Simulation summary

According to DFT-r2SCAN, the Y-Sc-Cu compound YScCu2 (space group Fm-3m) has a G-modulus of 33 GPa and an E of 88 GPa. At the DFT-r2SCAN level, ordered HfGe0.5Si1.5 (space group Amm2) shows a G-modulus of 95 GPa and an E of 229 GPa. At the DFT-r2SCAN level, molybdenum silicide (Mo2Si) (space group I4/mcm) shows a G-modulus of 129 GPa and an E of 333 GPa. According to DFT-r2SCAN, N12O4PTi12 (space group I-43m) has a G-modulus of 149 GPa and an E of 365 GPa.